Calculated properties

1. NbRh3 (111) on a titanium dioxide (101) (P42/mnm) substrate: r2SCAN+rVV10 shortest interatomic distance across the interface 1.96 angstrom, interface dipole potential step ΔV 0.27 eV
2. FeAl3Si2 (001) on a zinc aluminum telluride (100) substrate: r2SCAN+rVV10 shortest interatomic distance across the interface 2.58 angstrom, interface dipole potential step ΔV -0.71 eV
3. vanadium nitride (100) on a strontium hafnate (010) substrate: r2SCAN+rVV10 shortest interatomic distance across the interface 2.12 angstrom, interface dipole potential step ΔV 0.84 eV
4. copper (111) on a monoclinic zirconia (110) substrate: r2SCAN+rVV10 shortest interatomic distance across the interface 1.98 angstrom, interface dipole potential step ΔV 1.62 eV
5. P42/mnm RuO2(101) on P63mc CdSe(10-10): r2SCAN+rVV10 shortest interatomic distance across the interface 2.32 angstrom, interface dipole potential step ΔV -0.06 eV
6. SrMg (110) on an indium niobate (110) substrate: r2SCAN+rVV10 shortest interatomic distance across the interface 1.98 angstrom, interface dipole potential step ΔV -0.67 eV
7. molybdenum (110) on a hexagonal molybdenum disulfide (0001) substrate: r2SCAN+rVV10 shortest interatomic distance across the interface 2.38 angstrom, interface dipole potential step ΔV -0.32 eV
8. P4/mbm Nb3Si2(110) on P21 Te2O5(001): r2SCAN+rVV10 shortest interatomic distance across the interface 1.63 angstrom, interface dipole potential step ΔV -1.36 eV